Calculated properties

Q: What does r2SCAN+rVV10 give for Al5Co2Ta (space group #10)?
A: The average volume per atom is 13.9 A^3/atom.

Task: estimate the HSE06 hybrid DFT result for the (11-20) facet of TlRbS (space group #156) (4.3 Å thin film).
Answer: CBM depth below vacuum 1.50 eV

Task: estimate the r2SCAN meta-GGA result for a substitutional oxygen impurity at the phosphorus site (OP) (site 2 of 3) in Al5GaP6 (space group #157) (1 of 18 replaced).
Answer: unit-cell parameter a 6.625 Å, length of lattice vector c 6.282 Å, mean dopant–neighbour distance over the 4 closest atoms 2.079 Å and change in cell volume per atom -3.017 %

Task: estimate the HSE06 hybrid DFT result for the (110) facet of AlPdZr2 (space group #123) (6.4 Å thin film).
Answer: vacuum work function 3.91 eV

Task: estimate the MACE-MPA-0 (machine-learned potential) result for Cu2CdGeS4 (space group I-42m).
Answer: elastic stiffness constant C44 33.27 GPa, highest zone-center phonon frequency of the computed cell 333.1 1/cm, isotropic Poisson ratio (VRH) 0.330, longitudinal sound speed in the polycrystalline material 4.657 km s⁻¹, v_t (polycrystal) 2.344 km s⁻¹ and θ_D^el 286.7 K

Q: What does MACE-MPA-0 (machine-learned potential) give for Li8O2BrCl3 (space group #38)?
A: The average volume per atom is 14.3 A^3/atom.

Q: What does r2SCAN+D3(BJ) give for a substitutional gallium impurity at the cadmium site (GaCd) in Zn2CdS3 (space group #44) (1 of 5 replaced)?
A: The substitution energy E_sub is 1.46 eV.

Q: What does HSE06 hybrid DFT give for the (110) facet of AuPt3 (space group #47) (6.9 Å thin film)?
A: The vacuum work function is 5.72 eV.

Task: estimate the r2SCAN+D3(BJ) result for SnVSSe3 (space group #6).
Answer: unit-cell parameter a 5.923 Å, unit cell dimension b 3.575 Å, length of lattice vector c 6.486 Å, ρ 5.303 g cm⁻³, mean nearest-neighbour distance 2.494 Å and β (conventional cell) 90.16 degrees

Task: estimate the HSE06 hybrid DFT result for the neutral copper vacancy (VCu) (3-fold site) in CuScY (space group #157) (calculated in a cell of 27 atoms).
Answer: density of states within about 0.4 eV of the Fermi energy 0.556 states/eV per atom

Q: What does HSE06 hybrid DFT give for a neutral Hf vacancy in HfAuAg (space group I4mm) (27-atom cell)?
A: The density of states within about 0.4 eV of the Fermi energy is 0.268 states/eV per atom.

Q: What does DFT-LDA give for a substitutional selenium impurity at the nitrogen site (SeN) (3-fold site) in CaN6 (space group #70) (Se doping level: 2.08%)?
A: The total magnetic moment per cell is 1 μB and the highest spin magnetic moment among all atomic sites is 0.454 μB.

Q: What does DFT (PBEsol) give for a neutral O vacancy in Ag2CrO2 (space group P-3m1) (35-atom cell, from the pure elements)?
A: The defect formation energy is 4.34 eV.

Task: estimate the r2SCAN meta-GGA result for CaBa3 (space group #123).
Answer: E_form 0.03 eV/atom

Task: estimate the HSE06 hybrid DFT result for the (010) facet of Ga4CoIrSc2 (space group #38) (4.1 Å thin film).
Answer: vacuum work function 4.25 eV

Task: estimate the HSE06 hybrid DFT result for the (001) facet of AlGa2InSe6 (space group #15) (13.0 Å thin film).
Answer: ionization potential 6.49 eV

Q: What does revTPSS give for ReSTe (space group #2) (remark: doubtful: it includes the strain energy of another functional's geometry)?
A: The E_form is -0.32 eV/atom.

Q: What does DFT (PBEsol) give for the neutral yttrium self-interstitial (Y_i) in Y8C3NS4 (space group #166) (supercell size: 32 atoms, reference: pure elements)?
A: The defect formation energy is 5.91 eV.

Q: What does DFT (PBEsol) give for Bi substituting for Sn in CdGa2SnO6 (space group C2/c) (1 in 4) (remark: doubtful: the moment doesn't fit the electron count, so bands are partly filled on this k-mesh)?
A: The total magnetic moment per cell is 0.780 μB and the highest spin magnetic moment among all atomic sites is 0.148 μB.

Q: What does DFT (PBEsol) give for the (100) facet of Zn3SSeTe (space group #44) (4.0 Å thin film)?
A: The ionization potential is 5.22 eV.

Q: What does vdW-DF2 give for Zn2TiO4 (space group P4322) (remark: doubtful: it includes the strain energy of another functional's geometry)?
A: The E_form is -2.38 eV/atom.
As measured, it has a formation enthalpy of -1649.8 kJ/mol (tetragonal, 298 K).

Task: estimate the rev-vdW-DF2 result for a substitutional niobium impurity at the titanium site (NbTi) in TiSi (space group #65) (1 of 16 replaced).
Answer: density of states within about 0.4 eV of the Fermi energy 0.601 states/eV per atom

Task: estimate the SCAN+rVV10 result for a substitutional tungsten impurity at the hafnium site (WHf) in Ni9Hf2Mg (space group #123) (1 of 8 replaced).
Answer: density of states within about 0.4 eV of the Fermi energy 0.465 states/eV per atom, degree of spin polarisation around E_F -36.41 %, total magnetic moment per cell 3.59 μB and highest spin magnetic moment among all atomic sites 0.484 μB

Q: What does optB88-vdW give for the (100) surface of Nb5In2 (space group C2/m) (14.9 Å film)?
A: The vacuum work function is 4.05 eV.